a fit to the RPA's screening (on r2SCAN's bands) gives Li2Sn2Te3 in P-3m1 an inverse screening length of 1.11 Å⁻¹. a fit to the RPA's screening (on r2SCAN's bands) predicts that Na2TiS3 in C2/m has an inverse screening length of 1.22 Å⁻¹. a fit to the RPA's screening (on r2SCAN's bands) gives lead aluminate in Cmcm an inverse screening length of 1.30 Å⁻¹. a fit to the RPA's screening (on r2SCAN's bands) gives aluminium phosphide in P6cc an inverse screening length of 1.11 Å⁻¹. a fit to the RPA's screening (on r2SCAN's bands) predicts that calcium tellurate in Pbcn has an inverse screening length of 1.40 Å⁻¹. a fit to the RPA's screening (on r2SCAN's bands) gives sodium lanthanum titanate in Cmcm an inverse screening length of 1.40 Å⁻¹. a fit to the RPA's screening (on r2SCAN's bands) predicts that Hg3Te2Br2 in I213 has an inverse screening length of 1.18 Å⁻¹. a fit to the RPA's screening (on r2SCAN's bands) gives LiZn4AuSi4F30 in P-1 an inverse screening length of 1.41 Å⁻¹. a fit to the RPA's screening (on r2SCAN's bands) gives CaHgCdF6 in P-6 an inverse screening length of 1.50 Å⁻¹. a fit to the RPA's screening (on r2SCAN's bands) predicts that Ba4BiAuGa6Se10S6 in Pm has an inverse screening length of 1.16 Å⁻¹. a fit to the RPA's screening (on r2SCAN's bands) gives Sc2SeSCl2 in P2/c an inverse screening length of 1.25 Å⁻¹. a fit to the RPA's screening (on r2SCAN's bands) gives InSb3O6(PO4)2 in C2/m an inverse screening length of 1.23 Å⁻¹.